Simulation summary

1. TlSeO2F (P21/m, #11), on the lattice of KSeO2F: SOGGA11 electron band mass 0.88 mₑ
2. MgAc2O4 (I4/mmm): N12 electron band mass 0.50 mₑ
3. delafossite silver indium oxide, +1.2% shear strain between [11-20] and [0001]: GGA-PBEsol (remark: doubtful: the gap is so narrow that the bands may be inverted) electron band mass 0.30 mₑ
4. TlAlF6 (R-3): r²SCAN electron band mass 0.70 mₑ
5. CuNaRbP (P21/m, #11): mBJ electron band mass 0.36 mₑ
6. barium indate (Ba2In2O5) (Ima2, #46): r²SCAN electron band mass 0.27 mₑ
7. AlGaIn2O6 (Cm, #8), -0.5% biaxial strain in the (010) plane: mBJ electron band mass 0.35 mₑ
8. SiO2 (Ama2): optB88-vdW electron band mass 1.39 mₑ; vs expt.: SiO2 (amorphous): electron mass = 0.5 m_e (film, tunnelling effective mass, thermally grown thin oxide, Fowler-Nordheim tunnelling)
9. AuPbF5 (P-1, #2): GGA-PBEsol (remark: doubtful) electron band mass 0.76 mₑ
10. Ta4GaIn3O16 (C2, #5): LDA+U electron band mass 0.99 mₑ
11. TiZr3Ba4O12 (P4/mmm, #123), at 6 GPa: GGA-PBEsol electron band mass 0.68 mₑ
12. Ti2In2O7 (C2/m, #12): mBJ (remark: doubtful) electron band mass 1.98 mₑ
13. Hf2PbBaO6 (Pmm2, #25): mBJ electron band mass 0.85 mₑ
14. C4H11NO2 (P21/c, #14), at 1.5 GPa: HSE06+D3(BJ) electron band mass 1.13 mₑ
15. Ge2BiNbO6 (R3), on the lattice of Sn2BiNbO6: HSE electron band mass 3.30 mₑ
16. Sn2SSeTe2 (C2, #5), C2 order with 50% unlike pairs: GGA-PBEsol electron band mass 0.10 mₑ
17. SnIn2BaO6 (R-3, #148): r²SCAN electron band mass 0.35 mₑ
18. InSc2Y2N5 (C2, #5): r²SCAN (remark: doubtful) electron band mass 0.42 mₑ
19. C6H6N2O2Te (P-1, #2), at 2 GPa: rVV10 (remark: doubtful) electron band mass 2.43 mₑ
20. MoSeTe (Cm), -1.5% biaxial strain in the (100) plane: r²SCAN (remark: doubtful) electron band mass 0.54 mₑ
21. antimony oxybromide (SbOBr) (P4/nmm, #129), +4.5% biaxial strain in the (001) plane, other dimensions held: rev-vdW-DF2 electron band mass 0.35 mₑ
22. Zr3Hf3Y4O18 (Cm, #8), at 2.5 GPa: MS2 (remark: doubtful) electron band mass 0.91 mₑ
23. Hf2SnS5Se (P3m1): HSE06+D3 electron band mass 0.50 mₑ
24. HgNaSe (C2/m, #12): GGA-PBEsol (remark: doubtful) electron band mass 0.21 mₑ